We ran r²SCAN on Rh_i in amorphous Al2SiO5 (defect charge +2, energetically preferred site of each cell, arithmetic mean over cells) (remark: this method missed its lab check; a learned potential made the glass) and found that its d_NN of Rh is 1.97 Å.
When Rh_i in amorphous MgSiO3 (defect charge +1, energetically preferred site of each cell, arithmetic mean over cells) is calculated with r²SCAN (remark: this method missed its lab check; a learned potential made the glass), the d_NN of Rh is 2.11 Å.
When Rh_i in amorphous TeO2 (defect charge 0, energetically preferred site of each cell, arithmetic mean over cells) is calculated with r²SCAN (remark: this method missed its lab check; a learned potential made the glass), the d_NN of Rh is 2.07 Å.
We ran r²SCAN on Rh_i in amorphous CaMgSi2O6 (defect charge -1, energetically preferred site of each cell, arithmetic mean over cells) (remark: this method missed its lab check; a learned potential made the glass) and found that its d_NN of Rh is 2.02 Å.